- alpha-Ga2O3 in R-3c, C on O's site, charge -1, 1 unpaired electron, no free-carrier scattering, 1e20 defects/cm³, averaged over directions: r2SCAN + T-matrix and Boltzmann transport (remark: this method missed its lab check on dopants that give free carriers; the defect's scattering is probably a little low; leaves out scattering by the defect's spin or reorientation; the change in the bonds probably reaches beyond the atoms calculated) κ<sub>lat</sub> at 300 K with the defect modeled as a pure force-constant perturbation 15.4 W/(m K)
- clean Si(001)-2×1, reaction H2S(g) → SH* + H* (dissociative adsorption) at facing atoms of two dimer rows (bare Si and bare Si), 2.36 nm² cell: r2SCAN+rVV10 (remark: a state with two lone dangling bonds may have a lower, spin-polarized form) ZPE(product) − ZPE(separated reactants) 0.08 eV
- a Ge dangling bond (backed by two Ge and one Si) near the interface of SiO2 on relaxed Si0.25Ge0.75(001), 0.5 Å into the Si0.25Ge0.75 from interface 2, total charge 0, reaction: Ge-H + H2O → Ge-OH + H2: r2SCAN+rVV10 + transition-state theory with a kT/h prefactor (remark: one path at one site in one model; not checked against measurements) log10(k<sub>forward</sub> [s⁻¹]), ZPE included, at 125 °C -11.2, log10(k<sub>forward</sub> [s⁻¹]), ZPE included, at 400 °C -1.1
- Ru(0001) with no preadsorbed species, band of the antisymmetric C-H stretch of CH3 bonded to N (the highest in wavenumber of 3 such; 2 modes per cell) at the reacting site after the step Ta(NMe2)5 → Ta(NMe2)4* + NMe2*, slab model with a cell area of 1.0 nm²: r2SCAN+rVV10 (remark: such values missed their lab check in r2SCAN+rVV10; the product may have lower forms) minimum harmonic wavenumber among the band's modes 3101 cm^-1, harmonic wave number of the uppermost mode in the band 3115 cm^-1
- a bilayer of α-In2Se3-type In2S3 (fourfold side down) on α-In2Se3-type In2S3 (fourfold side up) in AcBbA AbBcA stacking, under a vertical pressure of 1 GPa, sites lettered from the bottom, anions in capitals: r2SCAN+rVV10 (remark: not checked against measurements; a layer's own planes slip at some shifts, so it may keep its form only by symmetry) energy (enthalpy) relative to AcBbA BcCaB stacking 148.98 meV per unit cell, van der Waals gap (distance between facing atomic planes) 3.582 Å
- oxidation of the Ge-Ge bond in the GeH(GeH<sub>3</sub>)<sub>2</sub>-GeH<sub>3</sub> cluster (a model for germanium) by H<sub>2</sub>O<sub>2</sub> in the presence of HCl in aqueous medium, extra explicit H2O: 3, etchant: 1 M and preassociated, oxidation: single-step: ωB97M-V/SMD//B3LYP-D4 (remark: this method missed its lab check; the change with temperature is unreliable; probably too high, as this functional overestimates saddles with a long O-O bond; ωB97M-V's barriers for Ge and SiGe are far above those from measured etch rates) ΔG‡ at 80 °C (maximum rise in G from the reactants or any prior minimum) 160.4 kJ/mol, lg(k/s⁻¹) per bond from Eyring theory at 80 °C and c(preassociated etchant) = 1 mol/L -10.9
- the gas-phase ion-pair formation e⁻ + NbCl5(AsH3) → NbCl4(AsH3)⁺ + Cl⁻ + e⁻: CCSD(T)//ωB97X-D3(BJ) (remark: not checked against measurements) 0 K thermochemical threshold energy 6.82 eV
- a C dangling bond (backed by three Si) with B in place of the C near the interface of SiO2 on the polar faces of 4H-SiC, 1.0 Å into the 4H-SiC from interface 2, the C face, (000-1), of 4H-SiC against SiO2: r2SCAN meta-GGA (remark: one site in one model; not checked against measurements) passivation reaction energy (negative if exothermic) exchanging atoms with α-rhombohedral B and graphite (Fermi level at mid-gap of 4H-SiC) 1.09 eV
- amorphous In-Ga-O with In:Ga = 1:5, O atom (bonded to 3 Ga; 3.17 Å from the defect) at interstitial H (charge +1; as a hydroxyl; nearest metals Ga at 2.3 Å, Ga at 2.6 Å, Ga at 2.8 Å, Ga at 2.8 Å and Ga at 2.8 Å): HSE06 on r2SCAN geometries (remark: such values missed their lab check; a learned potential made the glass) nuclear quadrupole coupling constant C_Q of ¹⁷O 5.91 MHz
- diffusion of the pair of substitutional Co and a vacancy on Si sites along the (114)[1-10] symmetric tilt grain boundary in C11b WSi2: r2SCAN meta-GGA (remark: not checked against measurements) segregation energy relative to the same defect in bulk WSi<sub>2</sub> (negative = favourable) -4.26 eV
- one Ca atom on free-standing monolayer 1T-HfSe2 with one Se vacancy in the upper face, where it lands from above: r2SCAN+rVV10 Bader partial charge of calcium 1.36 e, shortest Ca–Se interatomic distance 2.85 Å, shortest Ca–Hf interatomic distance 3.45 Å
- NH<sub>2</sub>O⁻-induced splitting of SiH<sub>2</sub>(OH)-GeH<sub>3</sub> (SiGe model cluster) at its Si–Ge bond under aqueous conditions, associative pathway, 3 additional explicit waters, etchant concentration 1 mol/L: B3LYP-D4/C-PCM (remark: this method missed its lab check; ωB97M-V's barriers for Ge and SiGe are far above those from measured etch rates) increase in Gibbs energy at 25 °C across the pair of points setting the barrier in ωB97M-V 43.6 kJ/mol
- gaseous TeH(OtBu), name: (tert-butoxo)hydridotellurium: G0W0@ωB97X-D3(BJ)//ωB97X-D3(BJ) (remark: not checked against measurements) ionisation energy of occupied level 14, counted from the highest, degenerate levels grouped 25.0 eV, ionisation energy of occupied level 15, counted from the highest, degenerate levels grouped 30.4 eV
- B diffusion along the Σ3 (111)[1-10] symmetric tilt grain boundary in fcc Rh: RPBE (remark: the same calculation in r2SCAN missed its lab check) segregation energy relative to the most stable site in bulk Rh (negative = favourable) 0.00 eV
- HfO2 in Pca21, Sc on Hf's site next to Zr on Hf's site, charge 0, spin 1/2, about C1 symmetry, nucleus: Hf with 7 O at 2.03 to 2.24 Å, 2.24 Å from the atom with the most spin: DD-PBE0 on HSE06 geometries (remark: the electron may be partly the host's own) integrated spin magnetization in the atom's Voronoi volume -0.010 electrons
- Co transport along the Σ11 (332)/[1-10] symmetric tilt grain boundary in face-centred cubic Cu: RPBE (remark: the same calculation in r2SCAN missed its lab check) Q ∥ [1-10] (incl. any defect formation) 1.16 eV, Q ∥ [11-3] (incl. any defect formation) 1.34 eV, activation energy in the easiest direction minus the bulk value -0.68 eV, activation energy of the triple product sδD_gb minus that of bulk diffusion (easiest direction) -0.68 eV
- gaseous La(NH2)(NMe2), name: amido(dimethylamido)lanthanum: ωB97M-V//ωB97X-D3(BJ) (remark: not checked against measurements) AIE 4.62 eV
- Sn-O bond breaking by aqueous HF/H<sub>3</sub>O⁺ etchant in the SnF<sub>3</sub>-OSi(OH)<sub>3</sub> cluster model of Sn silicate, extra explicit H2O: 3, etchant: 1 mol/L, preassociated, pathway: metal binds incoming ligand first: LC-ωPBE-D3(BJ)/SMD//B3LYP-D4 (remark: this method missed its lab check; includes the metal's uptake of water; the metal may hold too few waters; forms with a further bridge, which can be much lower, were left out) free energy of the pre-reaction complex with respect to the isolated reactants at 25 °C -76.2 kJ/mol, free energy of TS1 (Sn–F formation with H transfer) relative to the isolated reactants at 25 °C -36.1 kJ/mol, ΔG for forming the first intermediate, with the bond unbroken and a new non-water ligand on the metal, from the separate reactants at 25 °C -95.8 kJ/mol, relative Gibbs energy ΔG of INT2 (bond uncleaved, incoming non-water group bound to the metal, 25 °C, separated reactants as zero) -89.1 kJ/mol, Gibbs energy ΔG of the Sn–O bond-breaking transition state TS3 at 25 °C referenced to infinitely separated reactants -56.9 kJ/mol, Gibbs free energy of the product complex relative to the separated reactants at 25 °C -101.3 kJ/mol
- amorphous In-Zn-O with In:Zn = 1:1, O atom (bonded to 2 In and 2 Zn; 3.08 Å from the defect) at an O vacancy (charge 0; the missing O was bonded to 1 In and 3 Zn; nearest metals In at 1.9 Å, Zn at 2.0 Å, Zn at 2.3 Å, Zn at 2.4 Å and In at 2.9 Å): r2SCAN meta-GGA (remark: not checked against measurements; a learned potential made the glass; it may ionize in a larger cell; with the core hole its sign may differ) O 1s binding energy shift without final-state effects, relative to the O average in the defect-free film 0.32 eV, ΔE<sub>B</sub>(O 1s, initial state) with respect to the same site in the defect-free cell 0.31 eV
- sapphire (Al<sub>2</sub>O<sub>3</sub>), lanthanum at the aluminum position paired with zirconium at the aluminum position, charge +2, spin 1/2, about C1 symmetry, nucleus: O with 4 Al at 1.88 to 2.24 Å and 1 O at 2.09 Å, with the most spin: PBEsol on HSE06 geometries isotropic ¹⁷O hyperfine constant A<sub>iso</sub> -33.4 MHz, axial component of the ¹⁷O hyperfine tensor, (A∥ − A<sub>iso</sub>)/2 -63.9 MHz, ¹⁷O C<sub>Q</sub> -5.51 MHz, integrated spin magnetization in the atom's Voronoi volume 0.397 electrons
- N<sub>2</sub>H<sub>4</sub>* decomposition to 2 NH<sub>2</sub>* on the (211) surface of iridium already carrying 1.6 cyclopentadienyl (Cp) groups per square nanometer, periodic surface cell of 1.82 square nanometres: harmonic transition-state theory on optB88-vdW//rev-vdW-DF2 (remark: the same calculation in rev-vdW-DF2 missed its lab check on clean surfaces' barriers) log10(k<sub>1</sub>/s⁻¹), forward step, T = 200 °C 12.4, log10(k<sub>1</sub>/s⁻¹), forward step, T = 300 °C 12.6, log10(k<sub>1</sub>/s⁻¹), forward step, T = 400 °C 12.8, base-10 logarithm of the per-site reverse rate constant in s⁻¹ at 300 °C and unit coverages -10.1
- Zn<sub>2</sub>SnO<sub>4</sub> (P<sub>4122</sub>) with Ge/(Ge+Zn) = 3.12% (7.7×10²⁰ cm⁻³), periodic neutral impurity centers of point group 2, first coordination shell of 6 O, pristine r2SCAN lattice vectors, non-SOC calculation: LAK on r2SCAN geometries (remark: not checked against measurements; another form is close in energy, and other methods may prefer it) root-mean-square matrix element for electron scattering by dopants, multiplied by the cell volume, at wavevector transfer 0.63 Å⁻¹ and 1.11 eV from the band edge 120 eV Å³
- amorphous Al<sub>3</sub>O<sub>3</sub>N network, reaction Al-O + NH3 → Al-NH2 + H-O of one molecule with one Al-O bond, one representative bond, length 1.98 Å, reacting Al center with 3 O and 2 N neighbors, departing O with 3 Al at 88° and 123° relative to the bond: r2SCAN+rVV10 (remark: a learned potential made the glass) calculated Γ-point band gap of the cell before the molecule is introduced 3.76 eV, calculated supercell band gap at Γ with the unreacted molecule nearby 3.80 eV, calculated E<sub>g</sub> (Γ point, TS) 3.79 eV, calculated Γ-point band gap of the product supercell 3.90 eV
- amorphous InGaZnO<sub>4</sub> generated with a cooling rate of 3 K/ps, metal atom (of those within 4 Å) whose 1s level changes most at interstitial H (charge +1): LAK ΔSCF on r2SCAN geometries (remark: not checked against measurements; a learned potential made the glass; without the cell's charged background, about 0.2 eV higher per unit of positive charge; some sites include a lasting rearrangement of the glass) In 3d BE shift vs. the defect-free film's In mean (average of the 9 sites with 5 O as bonded neighbors) 0.31 eV, In 3d BE shift vs. the defect-free film's In mean (average of the 9 sites with 6 O as bonded neighbors) 0.11 eV
- 3C-SiC in F-43m, C on Si's site next to P on Si's site, 3C polytype, charge +1, Cs symmetry, local vibrational mode: the 5th highest of 6, mostly of atoms other than the defect's C and P, in a phonon gap: r2SCAN meta-GGA fractional contribution to the mode's kinetic energy from one C neighbor 1.67 Å from the defect C (top contributor of 2 such neighbors) 0.31, fractional contribution to the mode kinetic energy from the lesser contributor of 2 carbon atoms 1.67 Å from the defect's carbon 0.15, squared amplitude of the normalised mass-weighted eigenvector on a C atom 1.81 Å from the defect P, larger of 2 such values 0.08, proportion of the vibrational mode's kinetic energy localised on the carbon of the defect 0.07, mode KE fraction on one C at 1.81 Å from defect P (lower of 2 values) 0.07, E<sub>kin</sub>(atom)/E<sub>kin</sub>(mode) for one C at 1.72 Å from the defect C 0.07
- (100)-oriented TiN with 1.4 × 10¹⁴ chlorine atoms/cm² added to its bare surface, recoil ejection of TiCl from the surface, TiCl launched as a whole with 8.739 eV along the outward normal, its Ti having 5 bonds to surface N and lying 2.35 Å below the outermost atom, 0.71 nm² surface cell, T = 0 K, single trajectory: r2SCAN molecular dynamics TiCl center-of-mass kinetic energy along the surface normal at 13.2 fs 7.73 eV, TiCl center-of-mass kinetic energy along the surface normal at 24.17 fs 6.15 eV, TiCl center-of-mass kinetic energy along the surface normal at 38.94 fs 4.07 eV, TiCl center-of-mass kinetic energy along the surface normal at 58.43 fs 2.30 eV, TiCl center-of-mass kinetic energy along the surface normal at 80.88 fs 1.45 eV, TiCl center-of-mass kinetic energy along the surface normal at 111.76 fs 0.87 eV
- TiC in Fm-3m, interstitial N, N takes a site of C and pushes that atom out, under 1 bar each of NH3 and H2, if no compound forms: r2SCAN meta-GGA (remark: not checked against measurements; the lowest interstitial has a host atom off its site, which may take a high barrier to reach; in the undisturbed crystal it would dissolve less, bind to vacancies much more strongly and perhaps move faster) log₁₀ c<sub>eq</sub> (dissolved N atoms per host atom, T = 100 °C) -21.9, log₁₀ c<sub>eq</sub> (dissolved N atoms per host atom, T = 400 °C) -11.1, log₁₀ c<sub>eq</sub> (dissolved N atoms per host atom, T = 800 °C) -5.9
- a-In–Ga–Zn–O with cation ratio In:Ga:Zn = 1:1:2, O atom (neighbours Ga at 1.83 Å (which has 4 O), Zn at 2.07 Å (4 O), In at 2.16 Å (6 O), In at 2.29 Å (6 O)), defect-free, melt-quenched sample 8, broadened by 1 eV, energy scale aligned to the experimental peak of ZnO: LAK with a full core hole on r2SCAN geometries (remark: such values missed their lab check; a learned potential made the glass) photon energy at which the O K-edge absorption cross section first reaches 0.25 Mb 532.61 eV, center of gravity of the O K-edge absorption from 528 to 548 eV 538.50 eV, 1st peak energy in O K-XANES (of 4 peaks) 534.4 eV, E<sub>peak</sub> (O K-edge XAS, 2nd of 4 peaks) 537.7 eV, energy of the 3rd of 4 absorption maxima at the oxygen K edge 541.1 eV, oxygen K-edge absorption peak energy (4th of 4 peaks) 545.2 eV
- bixbyite In<sub>2</sub>O<sub>3</sub> in Ia-3, yttrium at the indium position, C2 site of the In sublattice, net charge +2, ignoring scattering by free electrons and holes: r2SCAN + T-matrix and Boltzmann transport (remark: this method missed its lab check on dopants that give free carriers; the defect's scattering is probably a little low) critical defect density n<sub>c</sub> for a 10% loss of lattice thermal conductivity (LTC) at 300 K 5e+19 cm⁻³, critical defect density n<sub>c</sub> for a 50% loss of lattice thermal conductivity (LTC) at 300 K 8.3e+20 cm⁻³
- isolated Ir adatom on Pt(111) under 1.5% biaxial compressive strain: r2SCAN+rVV10 nearest-neighbour distance to Pt at the preferred adsorption site 2.46 Å, vertical distance above the outermost atom of the clean surface, at the minimum-energy site 1.81 Å, Bader charge q in the most favorable site 0.14 e, absolute Hirshfeld spin moment of the adatom at its most stable site 1.38 μ_B, hcp-hollow energy minus fcc-hollow energy 0.162 eV
- HF<sub>2</sub>⁻-induced splitting of TaO(OH)<sub>2</sub>-OTaO(OH)<sub>2</sub> (Ta<sub>2</sub>O<sub>5</sub> model cluster) at its Ta–O bond under aqueous conditions, 3 additional explicit water molecules, 1 M etchant, pathway in which the metal first binds the incoming group: LC-ωPBE-D3(BJ)/SMD//B3LYP-D4 (remark: this method missed its lab check; the change with temperature is unreliable; the metal has fewer neighbors than in many solids, so may react far more easily than its film; the metal may hold too few waters; ωB97M-V's barriers on metals are below measured ones; forms with a further bridge, which can be much lower, were left out) log10 of the reaction rate per bond in 1/s from the Eyring equation at 80 °C with 1 M etchant 2.7
- Au at the Mo(001)/TiN(001) coincidence interface, Γ = 1/0.79 atoms/nm², 8:9 interface supercell, twisted by 45°, TiN lattice strained -0.7% and -0.7%: RPBE (remark: not checked against measurements; an idealized interface, with no sites tried inside the TiN) minimum segregation energy over all sites, relative to a substitutional site in bulk Mo (negative if bound) -2.46 eV